DFT results

TaV4WC6 (P-6) by PET-OMat-S (machine-learned potential) → bulk modulus 314 GPa
RbNaH2O2 (Pm), +1% biaxial strain in the (001) plane, indexed on the ordered cell by PBE0 → computed widest gap near the Fermi level 4.860 eV, computed gap between filled and empty levels 4.860 eV
Hf2TiS6 (C2/m) by r²SCAN (remark: doubtful: it includes the strain energy of another functional's geometry) → energy of formation -1.71 eV per atom
InCu3O2 (R-3m), (0001) facet, 13.1-Å-thick slab by GGA-PBEsol → computed smallest direct gap 0.423 eV
Fe2B (I4/mcm) by PET-OMat-S (machine-learned potential) → energy of formation -0.31 eV per atom [lab value: formation enthalpy = -17 kcal/mol, or -0.246 eV/atom (298 K)]
Cd5S4Se (R3m), neutral S interstitial, 30-atom cell, from the pure elements by GGA-PBEsol (remark: doubtful: it relaxed to a cell whose proportions differ from the given one's by over 8%) → defect formation energy 1.39 eV
Zn2Zr4NiPdIn2 (Amm2) by WC (remark: doubtful: it includes the strain energy of another functional's geometry) → energy of formation -0.47 eV per atom
Al4PAs3 (Pmm2), S at the P position (S_{P}), (001)-oriented, in-plane biaxial strain of -2.4%, 1 of 4 sites doped by GGA-PBEsol (remark: doubtful) → net spin moment of the cell 0.122 μB, largest spin moment on one atom 0.002 μB
Cu (Fm-3m), (311) surface, 7.5 Å film by EAM (force field) → surface energy 1.41 J/m² [lab value: Cu (Fm-3m): mean surface energy = 1.67 J/m²]
anticotunnite Na2S, neutral Na vacancy (V_{Na}) (4-fold site), calculated in a cell of 24 atoms by GGA-PBEsol → net spin moment of the cell 0.931 μB, largest spin moment on one atom 0.112 μB
CuPt-ordered InGaAs2 (R3m), (11-20) surface, 8.3 Å film by HSE → electron affinity 3.59 eV
MoCo (P4/mmm), (101) facet, 12.8-Å-thick slab by AM05 → density of states within about 0.2 eV of the Fermi level 0.990 states/eV per atom